MgZn4Te5 in I-4 / r2SCAN+rVV10 / net magnetization 0.00 μB per atom
ScTa2O6 in P321 / r²SCAN / majority-minus-minority spin polarisation of the current 77 % / smallest principal value of the plasma frequency tensor 0.95 eV / intraband plasma frequency maximised over crystal directions 1.51 eV / ρλ 57.3 10⁻¹⁶ Ω m² / ρλ along the best axis 31.1 10⁻¹⁶ Ω m² / ρλ along the worst axis 98.9 10⁻¹⁶ Ω m²
CsY(SeO3)2 in Pa-3 / r²SCAN / κph,a (300 K, r2SCAN BTE) 0.97 W/m-K / lattice contribution to the thermal conductivity along b at 300 K (Boltzmann transport, r2SCAN meta-GGA) 0.97 W/m-K / phonon thermal conductivity along the c axis at 300 K from r2SCAN Boltzmann transport calculations 0.97 W/m-K / phonon MFP at 50% of cumulative κL at 300 K from the Boltzmann transport equation with r2SCAN 20.6 nm / isotope-pure κph at T = 300 K, averaged over directions (BTE, r2SCAN) 0.97 W/m-K / 4ph scattering rate Γ_4ph normalised by the total rate for heat-carrying modes at 300 K (BTE with r2SCAN force constants) 17.7 %
TbPd2Cu3 in P6/mmm / r²SCAN (remark: 4f moments left out) / net magnetization 0.00 μB per atom